Simulation summary

Q: What does r²SCAN+rVV10 give for the cesium cadmium bromide Cs3CdBr5 (I4/mcm, No. 140)?
A: The c_v at 298 K is 0.243 J/g·K.